Calculated properties

monoclinic HfO2 (P21/c), interstitial Mo, charge +2, spin 1, about Ci symmetry, nucleus: O with 4 Hf at 2.16 to 2.30 Å, 3.12 Å from the atom with the most spin, mean of 2 alike
functional: hybrid DFT (HSE06)
remark: the ground state is unsure
smallest-magnitude principal value of the ¹⁷O hyperfine tensor: -1.72 MHz
¹⁷O principal hyperfine coupling constant (middle by magnitude): -1.81 MHz
principal component of A(¹⁷O) with the largest absolute value: -6.42 MHz
core correction A1c to the ¹⁷O Fermi-contact hyperfine coupling: 1.03 MHz

α-Al₂O₃, pair made of a vacancy on the O sublattice and H at an interstitial site, charge 0, spin 1/2, about C1 symmetry, nucleus: O with 4 Al at 1.85 to 1.96 Å, 1.87 Å from the atom with the most spin
functional: hybrid DFT (HSE06)
remark: this charge is never the stable one
smallest-magnitude principal value of the ¹⁷O hyperfine tensor: -38.8 MHz
¹⁷O principal hyperfine coupling constant (middle by magnitude): -38.9 MHz
principal component of A(¹⁷O) with the largest absolute value: -50.0 MHz
core correction A1c to the ¹⁷O Fermi-contact hyperfine coupling: 2.09 MHz

low quartz (SiO₂), pair made of a N dopant on an O site and a N dopant on an O site, charge -1, spin 1/2, about C1 symmetry, nucleus: O with 2 Si at 1.60 to 1.63 Å, 2.68 Å from the atom with the most spin
functional: hybrid DFT (HSE06)
remark: HSE06, which gave the structure, may spread the hole too far
smallest-magnitude principal value of the ¹⁷O hyperfine tensor: -7.93 MHz
¹⁷O principal hyperfine coupling constant (middle by magnitude): -8.10 MHz
principal component of A(¹⁷O) with the largest absolute value: -19.3 MHz
core correction A1c to the ¹⁷O Fermi-contact hyperfine coupling: 2.74 MHz